DFT results

According to r2SCAN+rVV10, a free-standing Hf0.5Zr0.5O2 slab (parent phase: non-polar orthorhombic Pbcn, orientation: (100), cation layers: 6) (indexed on a 4.9 × 5.7 × 5.2 Å cell, Hf and Zr in alternate planes, with 1 HF taken up on each face per 30 Å² cell) (remark: not checked against measurements) has a mean bond length of OH bound to 2 cations (at the surface) of 2.12 Å and a mean Bader charge of OH bound to 2 cations (at the surface) of -0.65 e.